crystal, symmetry, case, functional, remark, result
CrAsSe, Pca2₁, -, r2SCAN, -, largest spin moment on one atom 3.071 μB
SrBi₂O₄, R3̄m, -, rev-vdW-DF2, -, mean electron effective mass 3.36 m_e
Hf5Fe4Cu, P4/mmm, -, SG4, -, density of states within about 0.2 eV of the Fermi level 0.499 states/eV per atom
CrPt2Au, P4/mmm, "Cu substituting for Pt, 1 in 16", PBEsol, -, lattice constant a 3.928 Å; lattice constant c 3.866 Å; mean distance from the doped site to its 12 nearest neighbours 2.743 Å; change in volume per atom -0.508 %
MgHg₃Zn₂Te₆, P3m1, "aluminum replacing mercury (AlHg) (site 1 of 3), 1 in 9", HSE06, doubtful: it includes the strain energy of another functional's geometry, substitution energy 0.17 eV
PuI3, Cmcm, "sheet, 2 layers", r2SCAN+D3(BJ), -, electron affinity 5.31 eV
T′-La₂CuO₄, -, "antimony replacing copper (SbCu), 1 in 5", optPBE-vdW, "doubtful: the average over energy may be far from the value at the Fermi level itself, and can even change the other way", density of states within about 0.4 eV of the Fermi level 0.113 states/eV per atom
VO₂, -, "slab cut parallel to the (110) plane, about 13 Å thick", r2SCAN, -, net magnetic moment 0.33 μB/atom
Cs2CuMnI3Cl3, Fmm2, -, SevenNet-0 (machine-learned potential), -, highest zone-centre vibration of the computed cell 278.7 cm⁻¹
ZrTiCu, -, "slab cut parallel to the (110) plane, about 9 Å thick", HISS, -, calculated band gap 0.00 eV
YSc₃In₂N₆, C2, "mercury replacing indium (HgIn) (site 1 of 2), 25% Hg", HSE06, -, calculated widest gap near the Fermi level 1.845 eV; calculated gap between filled and empty levels 0.590 eV; net spin moment of the cell 1 μB; largest spin moment on one atom 0.157 μB
Fr2VOF5, I4mm, "S substituting for O, 1 in 4", HSE06, doubtful: it includes the strain energy of another functional's geometry, substitution energy 2.81 eV
Mg₂SeIBr, C2/m, -, HSE06+D3(BJ), -, calculated band gap 3.74 eV
ordered In₀.₄Ga₀.₆P, I4̄m2, "neutral gallium vacancy defect (VGa) (site 2 of 2), 30-atom cell, from the pure elements", r2SCAN, -, formation energy 4.81 eV
Li₃SmBi₂(101̄0) surface, P3̄m1, 8.1 Å film, PET-OMat-S (machine-learned potential), -, surface energy 0.72 J/m2
Sc4IrCoNi2, R-3m, "(11-20) surface, 8.9 Å film", PBEsol, -, density of states within about 0.2 eV of the Fermi level 0.638 states/eV per atom